First-principles data

rhombohedral Co3SeSn2O [R3m, no. 160]
functional: DFT (PBEsol)
energy of formation: -0.4 eV/atom

RbKSn2O3 [R-3m], -0.5% biaxial strain in the (0001) plane
functional: GLLB-SC
calculated band gap: 2.2 eV

rhombohedral lead tin chloride (PbSnCl4) [R-3m, no. 166], -3.6% (11-20) biaxial strain
functional: DFT (PBEsol)
calculated band gap: 2.7 eV

rhombohedral HfTi4C2N3 [R3m, no. 160], +1% (0001) biaxial strain
functional: vdW-DF2
density of states within about 0.2 eV of the Fermi level: 0.310 states/eV per atom